Calculated properties

compound  space group  case  functional  result
tetragonal YPd<sub>6</sub>Bi  #123  -  LDA (VWN)  density of states N(E) averaged over approximately E<sub>F</sub> ± 0.4 eV 0.433 states/eV per atom
tetragonal SrGa<sub>2</sub>Al<sub>6</sub>  #123  silicon replacing aluminum (Si<sub>Al</sub>) (site 2 of 3), 1/24 substitution  r²SCAN+rVV10  density of states N(E) averaged over approximately E<sub>F</sub> ± 0.4 eV 0.406 states/eV per atom
cubic HfPdCuGa  #216  -  HSE06  density of states N(E) averaged over approximately E<sub>F</sub> ± 0.4 eV 0.272 states/eV per atom
tetragonal Nb<sub>14</sub>WFe  #123  neutral niobium vacancy (V<sub>Nb</sub>) (site 4 of 5), supercell of 32 atoms  r²SCAN+rVV10  density of states N(E) averaged over approximately E<sub>F</sub> ± 0.4 eV 1.049 states/eV per atom; spin polarization near the Fermi level -5.73 %; maximum atom-resolved spin moment 2.494 μ_B
Heusler TiCo<sub>2</sub>Sn  #225  molybdenum replacing titanium (Mo<sub>Ti</sub>), 12.5% Mo doping  r2SCAN  density of states N(E) averaged over approximately E<sub>F</sub> ± 0.4 eV 0.213 states/eV per atom; spin polarization near the Fermi level 93.50 %; total magnetization of the cell 18 μ_B; maximum atom-resolved spin moment 1.283 μ_B
orthorhombic columbium carbide  #38  -  LDA  density of states N(E) averaged over approximately E<sub>F</sub> ± 0.4 eV 0.765 states/eV per atom
trigonal Pt<sub>3</sub>Pd<sub>3</sub>GeSi<sub>2</sub>  #143  neutral platinum vacancy (V<sub>Pt</sub>), supercell of 27 atoms  optB86b-vdW  density of states N(E) averaged over approximately E<sub>F</sub> ± 0.4 eV 0.249 states/eV per atom
C15 NbCr2  Fd-3m  Re substituting for Cr, 1 in 16  r2SCAN  density of states N(E) averaged over approximately E<sub>F</sub> ± 0.4 eV 1.063 states/eV per atom
rhombohedral Y<sub>2</sub>Fe<sub>3</sub>Al  #166  zirconium replacing yttrium (Zr<sub>Y</sub>), 1/8 substitution  HSE06  density of states N(E) averaged over approximately E<sub>F</sub> ± 0.4 eV 0.559 states/eV per atom; spin polarization near the Fermi level -15.03 %; total magnetization of the cell 24.19 μ_B; maximum atom-resolved spin moment 2.850 μ_B
CoIn5  I4/mcm  -  PBEsol  density of states N(E) averaged over approximately E<sub>F</sub> ± 0.4 eV 0.556 states/eV per atom
hexagonal Pt<sub>2</sub>B  #194  gold replacing platinum (Au<sub>Pt</sub>), 1/16 substitution  HSE06  density of states N(E) averaged over approximately E<sub>F</sub> ± 0.4 eV 0.365 states/eV per atom
tetragonal CrIr<sub>2</sub>Rh  #119  neutral iridium vacancy (V<sub>Ir</sub>) (site 1 of 2), supercell of 32 atoms  r²SCAN+rVV10  density of states N(E) averaged over approximately E<sub>F</sub> ± 0.4 eV 0.947 states/eV per atom; spin polarization near the Fermi level 16.03 %; maximum atom-resolved spin moment 2.778 μ_B